First-principles data

half-Heusler NaMgP by AM05 => heat of formation -0.46 eV atom⁻¹